At the HSE06 ΔSCF on r²SCAN geometries level, a pair made of a Ga antisite on the Sb site and a Sb-site vacancy in zinc-blende gallium antimonide (F4̄3m) (charge -1, atom: Sb with 4 Ga at 2.65 to 2.68 Å, 4.3 Å from the defect) (remark: such values missed their lab check, which had only other elements; one k-point can split like atoms by about 0.3 eV) shows a ΔEB(Sb 3d) relative to the perfect crystal of -0.31 eV.

According to HSE06 ΔSCF on r²SCAN geometries, Pt on Si's site next to Sb on Si's site in diamond cubic Si (Fd-3m) (charge +1, atom: Sb with 3 Si at 2.50 to 2.56 Å and 1 Pt at 2.55 Å, part of the defect) (remark: such values missed their lab check, which had only other elements; one k-point can split like atoms by about 0.3 eV) has a Sb 3d core-level binding energy shift relative to substitutional Sb on the Si site in charge state +1 of -0.54 eV.